First-principles data

Compound & Case & Theory & Remark & O 1s XPS binding energy shift (initial-state approximation) referenced to the mean of all O sites in the defect-free film [eV] & Initial-state ΔBE(O 1s) vs. the same atom without the defect [eV] \\
\hline
amorphous InGaZnO$_4$ cooled from the melt at 3 K/ps & O atom (bonded to 3 In and 1 Ga; 2.78 Å from the defect) at an O vacancy holding two H (charge +2; as one H on metal and a hydroxyl; the missing O was bonded to 3 Ga; nearest metals Ga at 1.6 Å, Ga at 2.1 Å, Ga at 2.7 Å, Ga at 2.9 Å and In at 3.4 Å) & r²SCAN & not checked against measurements; a learned potential made the glass; includes a lasting rearrangement of the glass; without the cell's charged background, about 0.2 eV higher per unit of positive charge; with the core hole its sign may differ & 0.80 & -0.07 \\
gallium zinc oxide (amorphous, 5 Ga per 1 Zn) & O atom (bonded to 3 Ga; 3.25 Å from the defect) at interstitial H (charge +1; as a hydroxyl; nearest metals Ga at 2.4 Å, Ga at 2.6 Å, Ga at 2.6 Å, Ga at 2.8 Å and Ga at 3.4 Å) & r²SCAN & not checked against measurements; a learned potential made the glass; includes a lasting rearrangement of the glass; without the cell's charged background, about 0.2 eV higher per unit of positive charge; with the core hole its sign may differ & 0.01 & 0.10 \\
indium gallium oxide (amorphous, 1 In per 2 Ga) & O atom (bonded to 3 Ga; 3.46 Å from the defect) at interstitial H (charge -1; as H on metal; nearest metals In at 1.8 Å, Ga at 2.1 Å, Ga at 3.1 Å, Ga at 3.4 Å and Ga at 3.7 Å) & r²SCAN & not checked against measurements; a learned potential made the glass; usually not the lowest form at this charge; without the cell's charged background, about 0.2 eV higher per unit of positive charge; with the core hole its sign may differ & 0.15 & -0.08 \\
a-InGaZnO (In:Ga:Zn = 5:1:6) & O atom (bonded to 1 In, 1 Ga and 1 Zn; 3.04 Å from the defect) at interstitial H (charge +1; as a hydroxyl; nearest metals Zn at 2.6 Å, In at 2.7 Å, In at 2.7 Å, In at 2.9 Å and Zn at 2.9 Å) & r²SCAN & not checked against measurements; a learned potential made the glass; without the cell's charged background, about 0.2 eV higher per unit of positive charge; with the core hole its sign may differ & -0.16 & -0.01 \\
a-InGaZnO (In:Ga:Zn = 1:3:6) & O atom (neighbours Ga at 1.91 Å (which has 3 O), Ga at 1.94 Å (4 O), Zn at 2.02 Å (4 O), Zn at 2.04 Å (5 O); 2.7 Å from the defect) at interstitial H (charge -1; as H on metal; nearest metals Ga at 1.6 Å, In at 2.4 Å, Zn at 2.9 Å, Ga at 2.9 Å and Ga at 3.0 Å) & r²SCAN & not checked against measurements; a learned potential made the glass; usually not the lowest form at this charge; without the cell's charged background, about 0.2 eV higher per unit of positive charge; with the core hole its sign may differ & 0.68 & -0.24 \\
a-InGaZnO (In:Ga:Zn = 2:3:1) & O atom (bonded to 1 In, 1 Ga and 1 Zn; 2.08 Å from the defect) at an O vacancy holding two H (charge +2; as one H on metal and a hydroxyl; the missing O was bonded to 2 In, 1 Ga and 1 Zn; nearest metals Ga at 1.8 Å, In at 2.2 Å, Zn at 2.5 Å, In at 2.5 Å and In at 3.6 Å) & r²SCAN & not checked against measurements; a learned potential made the glass; without the cell's charged background, about 0.2 eV higher per unit of positive charge; with the core hole its sign may differ & 0.48 & 0.93 \\
amorphous In-Ga oxide (In:Ga = 3:1) & O atom (bonded to 3 In and 1 Ga; 2.67 Å from the defect) at an O vacancy holding one H (charge -1; as H on metal; the missing O was bonded to 3 In and 1 Ga; nearest metals Ga at 1.3 Å, In at 1.7 Å, In at 2.6 Å, In at 2.6 Å and In at 3.7 Å) & r²SCAN & not checked against measurements; a learned potential made the glass; metals trap two of the electrons, and in HSE06 such forms are almost never as stable as charge +1; without the cell's charged background, about 0.2 eV higher per unit of positive charge; with the core hole its sign may differ & 0.27 & 0.07 \\
amorphous In-Ga-Zn oxide (In:Ga:Zn = 2:1:2) & O atom (bonded to 1 In, 1 Ga and 2 Zn; 2.90 Å from the defect) (the higher in shift of 2 such) at an O vacancy (charge 0; the missing O was bonded to 1 In, 1 Ga and 1 Zn; nearest metals Ga at 1.5 Å, Zn at 1.6 Å, In at 2.2 Å, Zn at 3.3 Å and Zn at 3.4 Å) & r²SCAN & not checked against measurements; a learned potential made the glass; with the core hole its sign may differ & 0.37 & -0.01 \\
a-InGaZnO (In:Ga:Zn = 3:1:1) & O atom (bonded to 3 In and 1 Zn; 2.72 Å from the defect) at an O vacancy holding one H (charge +1; as H on metal; the missing O was bonded to 3 In and 1 Ga; nearest metals Ga at 1.7 Å, In at 2.3 Å, In at 2.6 Å, In at 2.7 Å and In at 3.3 Å) & r²SCAN & not checked against measurements; a learned potential made the glass; without the cell's charged background, about 0.2 eV higher per unit of positive charge; with the core hole its sign may differ & 0.43 & 0.23 \\
indium zinc oxide (amorphous, 1 In per 1 Zn) & O atom (bonded to 1 In and 4 Zn; to 1 In and 3 Zn without the defect; 2.86 Å from the defect) at an O vacancy holding one H (charge +1; as H on metal; the missing O was bonded to 1 In and 3 Zn; nearest metals Zn at 1.9 Å, In at 1.9 Å, Zn at 2.1 Å, Zn at 2.6 Å and Zn at 3.3 Å) & r²SCAN & not checked against measurements; a learned potential made the glass; without the cell's charged background, about 0.2 eV higher per unit of positive charge; with the core hole its sign may differ & -0.23 & 0.20 \\
indium zinc oxide (amorphous, 5 In per 1 Zn) & O atom (bonded to 4 In; 2.85 Å from the defect) at interstitial H (charge -1; as a hydroxyl; nearest metals In at 2.4 Å, In at 2.6 Å, In at 2.6 Å, In at 2.9 Å and In at 3.0 Å) & r²SCAN & not checked against measurements; a learned potential made the glass; it may ionize in a larger cell; metals trap two of the electrons, and in HSE06 such forms are almost never as stable as charge +1; includes a lasting rearrangement of the glass; without the cell's charged background, about 0.2 eV higher per unit of positive charge; with the core hole its sign may differ & 0.40 & 0.45 \\
amorphous Ga-Zn oxide (Ga:Zn = 1:2) & O atom (bonded to 4 Zn; 2.30 Å from the defect) at an O vacancy (charge +2; the missing O was bonded to 4 Zn; nearest metals Zn at 2.1 Å, Zn at 2.4 Å, Zn at 2.5 Å, Zn at 2.9 Å and Ga at 3.0 Å) & r²SCAN & not checked against measurements; a learned potential made the glass; includes a lasting rearrangement of the glass; without the cell's charged background, about 0.2 eV higher per unit of positive charge; with the core hole its sign may differ & 0.09 & -0.03 \\
amorphous In-Ga-Zn oxide (In:Ga:Zn = 3:1:2) & O atom (bonded to 4 In; 3.84 Å from the defect) at interstitial H (charge -1; as H on metal; nearest metals Zn at 1.6 Å, Zn at 1.7 Å, Ga at 3.1 Å, In at 3.3 Å and In at 3.3 Å) & r²SCAN & not checked against measurements; a learned potential made the glass; usually not the lowest form at this charge; without the cell's charged background, about 0.2 eV higher per unit of positive charge; with the core hole its sign may differ & -0.02 & -0.04 \\
amorphous In-Ga-Zn oxide (In:Ga:Zn = 10:1:1) & O atom (bonded to 3 In and 1 Ga; 3.04 Å from the defect) at an O vacancy (charge 0; the missing O was bonded to 4 In; nearest metals In at 1.7 Å, In at 2.3 Å, In at 2.6 Å, In at 2.7 Å and Ga at 3.4 Å) & r²SCAN & not checked against measurements; a learned potential made the glass; it may ionize in a larger cell; with the core hole its sign may differ & 0.23 & -0.01 \\
indium gallium oxide (amorphous, 2 In per 1 Ga) & O atom (bonded to 2 In and 1 Ga; 3.33 Å from the defect) (the higher in shift of 2 such) at an O vacancy holding two H (charge +2; as one H on metal and a hydroxyl; the missing O was bonded to 3 In and 1 Ga; nearest metals In at 2.1 Å, Ga at 2.1 Å, In at 2.4 Å, In at 2.6 Å and In at 3.3 Å) & r²SCAN & not checked against measurements; a learned potential made the glass; without the cell's charged background, about 0.2 eV higher per unit of positive charge; with the core hole its sign may differ & 0.28 & 0.27 \\
a-InGaZnO (In:Ga:Zn = 2:1:3) & O atom (bonded to 1 In, 1 Ga and 1 Zn; 3.60 Å from the defect) at an O vacancy (charge +2; the missing O was bonded to 2 In, 1 Ga and 1 Zn; nearest metals In at 2.4 Å, In at 2.5 Å, Zn at 2.6 Å, Ga at 2.8 Å and Zn at 2.9 Å) & r²SCAN & not checked against measurements; a learned potential made the glass; without the cell's charged background, about 0.2 eV higher per unit of positive charge; with the core hole its sign may differ & -0.64 & 0.10 \\